Calculated properties

* Pb$_2$GaBiO$_6$ (P4/mmm): PBEsol atomic volume 13.5 Å³ per atom
* LiCaAlP2 (Pmmm), -1.5% biaxial strain in the (001) plane: LDA (remark: doubtful: it relaxed to a cell whose proportions differ from the given one's by over 8%) atomic volume 22.3 Å³ per atom
* TaNbMoP$_3$ (R3), -1.6% (10$\bar{1}$0) biaxial strain: PBEsol atomic volume 14.8 Å³ per atom
* LaYSc2O6 (P-3m1): PBE atomic volume 14.5 Å³ per atom